Simulation summary

a-InGaZnO<sub>4</sub> (cooling rate 270 K/ps), O atom (bonded to 1 In, 1 Ga and 1 Zn; 2.98 Å from the defect) at an O vacancy (charge +2; the missing O was bonded to 2 In and 1 Ga; nearest metals Ga at 1.9 Å, In at 2.4 Å, In at 2.6 Å, Ga at 3.5 Å and Ga at 3.5 Å)
functional: DFT (r2SCAN)
remark: such values missed their lab check; a learned potential made the glass
NQCC C_Q for ¹⁷O: 5.70 MHz
EFG tensor asymmetry: 0.46

a-In–Ga–Zn–O with cation ratio In:Ga:Zn = 2:1:1, O atom (bonded to 2 In and 1 Ga; 2.67 Å from the defect) at interstitial H (charge +1; as a hydroxyl; nearest metals In at 2.5 Å, Ga at 2.7 Å, In at 2.7 Å, In at 2.8 Å and In at 3.1 Å)
functional: DFT (r2SCAN)
remark: such values missed their lab check; a learned potential made the glass
NQCC C_Q for ¹⁷O: 5.01 MHz
EFG tensor asymmetry: 0.36

a-In–Ga–Zn–O with cation ratio In:Ga:Zn = 3:1:1, O atom (bonded to 1 In and 3 Zn at 1.92 to 2.15 Å), defect-free, quenched sample 1
functional: r2SCAN with semicore states
remark: such values missed their lab check; a learned potential made the glass
NQCC C_Q for ¹⁷O: -3.44 MHz

a-In-Ga-O (cation ratio In:Ga = 3:1), O atom (bonded to 2 In and 1 Ga at 1.80 to 2.12 Å), defect-free, quenched sample 3
functional: HSE06 on r2SCAN geometries
remark: such values missed their lab check; a learned potential made the glass
NQCC C_Q for ¹⁷O: 5.44 MHz

amorphous In-Ga-Zn oxide (In:Ga:Zn = 4:2:3), O atom (of a hydroxyl; neighbours In at 2.22 Å (which has 6 O), In at 2.29 Å (6 O), In at 2.36 Å (7 O); H at 0.971 Å; 0.97 Å from the defect) at interstitial H (charge +1; as a hydroxyl; nearest metals In at 2.7 Å, Ga at 2.7 Å, In at 2.8 Å, In at 2.8 Å and Ga at 3.2 Å)
functional: DFT (r2SCAN)
remark: such values missed their lab check; a learned potential made the glass
NQCC C_Q for ¹⁷O: -6.70 MHz
EFG tensor asymmetry: 0.18

a-In–Ga–Zn–O with cation ratio In:Ga:Zn = 4:1:1, O atom (bonded to 1 In, 1 Ga and 1 Zn at 1.84 to 2.05 Å), defect-free, quenched sample 3
functional: LAK on r2SCAN geometries
remark: such values missed their lab check; a learned potential made the glass
NQCC C_Q for ¹⁷O: 5.21 MHz

a-In-Zn-O (cation ratio In:Zn = 1:1), O atom (bonded to 4 Zn; 3.01 Å from the defect) at an O vacancy holding one H (charge +1; as H on metal; the missing O was bonded to 1 In and 3 Zn; nearest metals Zn at 1.7 Å, In at 2.2 Å, Zn at 2.4 Å, Zn at 2.5 Å and In at 3.3 Å)
functional: LAK on r2SCAN geometries
remark: such values missed their lab check; a learned potential made the glass
NQCC C_Q for ¹⁷O: 2.63 MHz

a-In-Zn-O (cation ratio In:Zn = 2:1), O atom (bonded to 3 In at 2.08 to 2.14 Å), defect-free, quenched sample 2
functional: r2SCAN with semicore states
remark: such values missed their lab check; a learned potential made the glass
NQCC C_Q for ¹⁷O: 3.91 MHz

a-In–Ga–Zn–O with cation ratio In:Ga:Zn = 1:4:1, O atom (bonded to 2 In and 1 Ga at 1.87 to 2.15 Å), defect-free, quenched sample 1
functional: LAK on r2SCAN geometries
remark: such values missed their lab check; a learned potential made the glass
NQCC C_Q for ¹⁷O: 3.93 MHz

a-In–Ga–Zn–O with cation ratio In:Ga:Zn = 1:3:2, O atom (bonded to 1 Ga and 2 Zn; 1.78 Å from the defect) at interstitial H (charge +1; as a hydroxyl; nearest metals Ga at 2.4 Å, Zn at 2.6 Å, In at 2.6 Å, Ga at 2.7 Å and Zn at 2.9 Å)
functional: HSE06 on r2SCAN geometries
remark: such values missed their lab check; a learned potential made the glass
NQCC C_Q for ¹⁷O: -3.64 MHz

a-Ga-Zn-O (cation ratio Ga:Zn = 2:1), O atom (bonded to 2 Ga at 1.76 to 1.80 Å), defect-free, quenched sample 1
functional: r2SCAN with semicore states
remark: such values missed their lab check; a learned potential made the glass
NQCC C_Q for ¹⁷O: 4.92 MHz